formula  symmetry  system  functional  calculated smallest direct gap [eV]
Sr3SnTe4  Pmm2  under uniaxial strain of +2% in the [001] direction  LDA  1.001
Sb4Se4TeS  C2/m  -  HSE06  0.309
C4Cl4S3  P-1  (001) in-plane biaxial strain of +1.5%, no out-of-plane cell relaxation  PBE0  4.056
C5H8F4N2O  C2/c  (001) in-plane biaxial strain of +1.5%, no out-of-plane cell relaxation  LDA  3.982
monoclinic benzene (C6H6)  P21/c  -1.5% biaxial strain in the (001) plane  DD-PBE0  7.128
MgZnPb2P4O16  C2/m  -  HSE06  2.822
BiGaCl6  R-3  keeping the BiAlCl6 lattice  RS-DDH  4.281
NaSnCl3  Pm  -  SCAN  3.760